When Fe₂NiAl in Immm is calculated with DFT (r2SCAN), the width of hyperbolic range is 0.00 eV and the mean interband ε2 from 800 to 2500 nm is 29.